DFT results

- Zr3GaO [No. 63], (100) facet, 5.2 Å film: r2SCAN meta-GGA surface energy 1.90 J m⁻²
- Ti3V3Pt2 [No. 155]: r²SCAN+rVV10 DOS within ~0.4 eV of E_F 0.789 states/eV per atom, energy of mixing ΔE_mix (reference states: Ti3Pt and V3Pt, both in space group Pm-3n) -23.57 meV per atom
- RbKZn2P2 [No. 164], (11-20) facet, 10.1 Å film: DFT (PBEsol) theoretical minimum vertical band gap 1.243 eV
- orthorhombic perovskite calcium titanate, Sc atom occupying a Ca lattice site, 1 in 8: r2SCAN meta-GGA (remark: doubtful: the moment doesn't fit the electron count, so bands are partly filled on this k-mesh) theoretical largest energy gap near the Fermi level 2.959 eV, theoretical energy separation between the highest filled and lowest empty states 0.000 eV [experiment: undoped CaTiO3 (perovskite, Pnma): band gap = 3.49 eV (commercial sample)]
- Ag3PtF7 [No. 8]: optB86b-vdW theoretical largest energy gap near the Fermi level 1.056 eV, theoretical energy separation between the highest filled and lowest empty states 1.056 eV
- Hf2SnN4 [No. 63]: mBJ hole conductivity effective mass (directional harmonic mean) 0.568 mₑ
- anti-ThCr2Si2-type Gd2BiO2, F atom occupying an O lattice site, 10% F: r2SCAN meta-GGA DOS within ~0.4 eV of E_F 0.140 states/eV per atom, spin polarisation near the Fermi level -4.30 %, net spin magnetic moment per cell 69.97 Bohr magnetons, max. atomic spin moment m_s 6.914 Bohr magnetons
- LiSrCrF6 [No. 149], neutral interstitial H atom, 27-atom cell: RS-DDH (remark: doubtful) theoretical largest energy gap near the Fermi level 5.722 eV